DFT results

rhombohedral Mg2HfTiO6 (R3) was studied in HSE06, where its calculated direct band gap equals 5.57 eV.
Cs3CuSn4 (Pmmn) was studied in HSE06, where its calculated direct band gap equals 1.38 eV and its crystal density equals 4.48 g/cc.